r2SCAN+rVV10 predicts that HBr on a Si(100)-(2×1) slab whose dimer atoms each carry one H (0.85 intact molecules per nm²) has a shortest nonbonded distance from adsorbate H to surface H of 1.79 Å and a largest change in Br-H bond length on adsorption of 0.013 Å.

r2SCAN+rVV10 predicts that Zr(NEtMe)4 adsorbed on TiN(111), with a full layer of NH in the places of the next N (0.68 intact molecules per nm²) (remark: an idealized termination) has a shortest nonbonded distance from adsorbate H to surface H of 2.04 Å, a largest change in Zr-N bond length on adsorption of -0.015 Å and a largest change in C-H bond length on adsorption of 0.011 Å.

r2SCAN+rVV10 predicts that Si(OEt)4 adsorbed on 4H-SiC(0001), with one H on each top Si atom (0.64 intact molecules per nm²) has a shortest nonbonded distance from adsorbate H to surface H of 2.31 Å.

r2SCAN+rVV10 gives RuCp2 adsorbed on diamond(100)-(2×1), with one H on each dimer atom (0.99 intact molecules per nm²) a shortest nonbonded distance from adsorbate H to surface H of 2.25 Å.

r2SCAN+rVV10 predicts that Ta(NMe2)5 adsorbed on β-Si3N4(0001) with 6.0 F and 6.0 NH per nm² (0.67 intact molecules per nm²) has a shortest nonbonded distance from adsorbate H to surface H of 2.11 Å, a largest change in Ta-N bond length on adsorption of 0.055 Å, a largest change in C-H bond length on adsorption of -0.012 Å and a largest change in C-N bond length on adsorption of -0.011 Å.

r2SCAN+rVV10 gives Hf(NEtMe)4 adsorbed on α-cristobalite SiO2(101) with 4.9 Si-CH3 per nm² (0.61 intact molecules per nm²) a shortest nonbonded distance from adsorbate H to surface H of 2.14 Å.